Calculated properties

| formula | space group | system | method | remark | result |
|---|---|---|---|---|---|
| AlN | P63mc | threading mixed (a+c) dislocation, Burgers vector 1/3⟨11-23⟩, line along [0001], glide plane (1-100), lowest core structure found, dipole array with cores 17 Å apart | r²SCAN | not checked against measurements | Kb²/4π 2.389 eV/Å; ΔV/L, averaged over two unlike cores -0.1 Å³/Å |
| GaAs | F-43m | 90° Shockley partial, Burgers vector 1/6⟨112⟩, line along ⟨110⟩, glide plane (111), core structure: glide set, with the single-period reconstruction, dipole array with cores 20 Å apart | r²SCAN | not checked against measurements | Kb²/4π 0.165 eV/Å; dislocation excess volume per unit length (average of As and Ga cores) 0.1 Å³/Å |
| InN | P63mc, no. 186 | 30° basal-plane Shockley partial, Burgers vector 1/3⟨1-100⟩, line along ⟨11-20⟩, glide plane (0001), core structure: glide set, unreconstructed, dipole array with cores 17 Å apart | r²SCAN | not checked against measurements | Kb²/4π 0.128 eV/Å; dislocation excess volume per unit length (average of In and N cores) 1.6 Å³/Å |
| GaN | P63mc, no. 186 | 90° basal-plane Shockley partial, Burgers vector 1/3⟨1-100⟩, line along ⟨11-20⟩, glide plane (0001), lowest core structure found, dipole array with cores 15 Å apart | r²SCAN | not checked against measurements | Kb²/4π 0.258 eV/Å; dislocation excess volume per unit length (average of Ga and N cores) 0.9 Å³/Å |